TiMoN$_2$O$_2$ (001) (space group C2/m), slab thickness = 12.6 Å / DFT-PBEsol / surface energy 0.77 J/m2
SnPb$_2$S$_3$ (100) (space group Immm), slab thickness = 8.3 Å / DFT (LDA) / surface energy 0.40 J/m2
IrNiGeSi (110) (space group Pmm2), slab thickness = 4.5 Å / MACE-MPA-0 (machine-learned potential) / surface energy 0.83 J/m2
indium sesquioxide (In$_2$O$_3$) (space group Pbcn), (010) face, slab thickness = 11.0 Å / MACE-MPA-0 (machine-learned potential) / surface energy 1.29 J/m2
LiGaS2 (space group Pna21), (010) surface, 3.9 Å film / DFT (LDA) (remark: doubtful: it includes the strain energy of another functional's geometry) / surface energy 0.57 J/m2
nickel monosilicide (NiSi) (space group Pmmn), (010) face, slab thickness = 9.8 Å / vdW-DF2 (remark: doubtful: it includes the strain energy of another functional's geometry) / surface energy 1.07 J/m2
dipotassium hexachlorotungstate (K$_2$WCl$_6$) (space group Fm$\bar{3}$m), (111) face, slab thickness = 17.3 Å / PET-OMat-S (machine-learned potential) / surface energy 0.04 J/m2
ordered TiNiGe$_{0.5}$Si$_{0.5}$ (010) (space group P2$_1$/m), slab thickness = 3.7 Å / DFT-PBEsol / surface energy 2.32 J/m2
copper antimony disulphide (CuSbS$_2$) (space group Pmn2$_1$), (100) face, slab thickness = 3.9 Å / DFT-PBE (remark: doubtful: it includes the strain energy of another functional's geometry) / surface energy 0.07 J/m2
CuPt-ordered In$_{0.5}$Al$_{0.5}$P (11$\bar{2}$0), slab thickness = 10.1 Å / DFT-PBEsol (remark: doubtful: it includes the strain energy of another functional's geometry) / surface energy 0.79 J/m2
Ga$_3$PAs$_2$ (100) (space group I$\bar{4}$m2), slab thickness = 4.0 Å / PBEsol+D3 / surface energy 0.76 J/m2
TiO2(B) (space group C2/m), (100) surface, 5.9 Å film / Buckingham (force field) / surface energy 1.13 J/m2 [experimental value: TiO2 (rutile, P42/mnm): mean surface energy = 2.2 J/m² (calorimetry)]
Ni$_2$Cu$_5$ (100) (space group C2/m), slab thickness = 8.2 Å / DFT-r2SCAN / surface energy 1.97 J/m2
Si$_2$CGe (100) (space group Pmn2$_1$), slab thickness = 9.9 Å / PBE+D3 (remark: doubtful: it includes the strain energy of another functional's geometry) / surface energy 0.68 J/m2
YAl$_2$N$_3$ (100) (space group P2$_1$/m), slab thickness = 16.7 Å / DFT-PBEsol / surface energy 3.05 J/m2
PbCdSSe (10$\bar{1}$0) (space group P6$_3$mc), slab thickness = 3.6 Å / PET-OMat-S (machine-learned potential) / surface energy 0.22 J/m2
AuCuAl4 (space group Cmme), (110) surface, 4.4 Å film / PET-OMat-S (machine-learned potential) / surface energy 0.87 J/m2
Cu$_2$Zn (001) (space group Cmcm), slab thickness = 3.7 Å / revPBE+D3(BJ) (remark: doubtful: it includes the strain energy of another functional's geometry) / surface energy 2.47 J/m2
ordered Sn$_{1.5}$Ge$_{0.5}$C (11$\bar{2}$0) (space group P3m1), slab thickness = 3.7 Å / DFT-PBEsol / surface energy 0.75 J/m2
MnP-type CrP (space group Pnma), (100) surface, 8.0 Å film / DFT-PBE (remark: doubtful) / surface energy 2.47 J/m2
orthorhombic TiNiSi (100), slab thickness = 6.2 Å / DFT (LDA) (remark: doubtful: it includes the strain energy of another functional's geometry) / surface energy 3.12 J/m2
15R-zinc(II) sulfide (11$\bar{2}$0), slab thickness = 5.8 Å / MACE-MPA-0+D3(BJ) (machine-learned potential) / surface energy 0.72 J/m2
elemental silver (Ag), (111) face, slab thickness = 11.7 Å / DFT-PBEsol / surface energy 1.00 J/m2 [experimental value: Ag (Fm-3m): mean surface energy = 1.14 J/m² (crystal-vapor)]
CsRbO2 (space group Imm2), (100) surface, 8.4 Å film / PBE+D3 (remark: doubtful: it includes the strain energy of another functional's geometry) / surface energy 0.50 J/m2
In (space group I4/mmm), (001) surface, 11.4 Å film / DFT-r2SCAN (remark: doubtful: it includes the strain energy of another functional's geometry) / surface energy 0.49 J/m2 [experimental value: In (I4/mmm): mean surface energy = 0.63 J/m² (generally measured just below melting point)]
copper dialuminide (CuAl$_2$) (space group Cmmm), (010) face, slab thickness = 11.6 Å / DFT (LDA) (remark: doubtful: it includes the strain energy of another functional's geometry) / surface energy 1.33 J/m2
WGeSi (110) (space group I4mm), slab thickness = 11.6 Å / PET-MAD-S 1.6 (machine-learned potential) / surface energy 1.75 J/m2
ordered Ba$_{0.8}$Sr$_{0.2}$ (100) (space group I4/m), slab thickness = 5.4 Å / DFT-PBEsol / surface energy 0.39 J/m2
cesium hexaiodostannate(IV) (Cs$_2$SnI$_6$) (space group Fm$\bar{3}$m), (111) face, slab thickness = 20.0 Å / revPBE (remark: doubtful: it includes the strain energy of another functional's geometry) / surface energy 0.00 J/m2
Ba$_2$HfO$_4$ (001) (space group I4/mmm), slab thickness = 20.4 Å / MS2 (remark: doubtful: it includes the strain energy of another functional's geometry) / surface energy 0.55 J/m2
ordered PtGe$_{0.5}$Si$_{0.5}$ (010) (space group P2$_1$/m), slab thickness = 5.5 Å / PET-OMat-S (machine-learned potential) / surface energy 1.16 J/m2
beta-NaS (space group P63/mmc), (11-20) surface, 8.9 Å film / PET-MAD-S 1.6+D3(BJ) (machine-learned potential) / surface energy 0.62 J/m2